Simulation summary

GFN1-xTB (tight binding) gives TaIr₇ [No. 225] a volume of 14.7 Å³ per atom.
rVV10 gives Ag₂N₂C₂SO [No. 6] a lowest optical phonon at the zone centre (negative if imaginary) of 27.11 cm⁻¹.
DFT (LDA) predicts that SbRh₃ [No. 221] (-2.4% isotropic strain within the (001) plane) has a volume of 14.4 Å³ per atom.
DFT-HSE06 predicts that LaGaSi₂ [No. 164] has a density of states within about 0.2 eV of the Fermi level of 0.334 states/eV per atom.
SevenNet-0 (machine-learned potential) gives CsLaS2O8 [P-3m1] a lowest optical phonon at the zone centre (negative if imaginary) of -46.15 cm⁻¹.
DFT-r2SCAN predicts that La4Ga3Si5 [Cm] (on the lattice of Sc4Ga3Si5) has a mean distance to the nearest neighbour of 2.469 Å and a mean distance from the La site to its first shell of neighbours of 3.031 Å.
vdW-DF2 gives Na2MgSbH [P4/mmm] (remark: without LO-TO splitting) a highest zone-center phonon of 854 cm⁻¹.
PET-MAD-S 1.6+D3(BJ) (machine-learned potential) gives Sc₃Se₂SF₃ [No. 155] an elastic constant C44 of 42.90 GPa, a Poisson's ratio (Hill average) of 0.319, a longitudinal speed of sound in a polycrystal of 6.055 km/s, a transverse speed of sound in a polycrystal of 3.120 km/s and an elastic Debye temperature of 420.6 K.
DFT-PBEsol gives Ga₃NAs₂ [No. 44] a volume of 18.2 Å³ per atom.
DFT-r2SCAN predicts that GeSiO4 [I41md] has a lattice constant a of 6.081 Å, a lattice constant c of 5.544 Å, a density of 5.336 g/cm³, a mean distance to the nearest neighbour of 1.783 Å, a shortest distance from O to its first shell of neighbours of 1.760 Å and a longest distance from O to its first shell of neighbours of 1.875 Å.
PET-OMAD-S (machine-learned potential) gives Ba₂TlSbO₆ [No. 87] (under an applied pressure of 8 GPa) a lowest optical phonon at the zone centre (negative if imaginary) of 56.51 cm⁻¹.
DFT-r2SCAN predicts that MgHfAg2 [Fm-3m] has a density of states within about 0.2 eV of the Fermi level of 0.456 states/eV per atom, a mean Fermi velocity of 5.828 10⁵ m/s, a shear modulus (Hill average) of 39.12 GPa, a Young's modulus (Hill average) of 104.6 GPa, an elastic constant C11 of 131.9 GPa and an elastic constant C12 of 94.84 GPa.